DFT results

At the r2SCAN meta-GGA level, Na$_6$ZnSn$_2$(010) [C2/m] (slab thickness = 8.1 Å) (remark: doubtful: it includes the strain energy of another functional's geometry) shows a surface energy of 0.48 J/m2.
At the DFT-LDA level, Ge$_2$STe(010) [Cm] (slab thickness = 6.0 Å) shows a surface energy of 0.51 J/m2.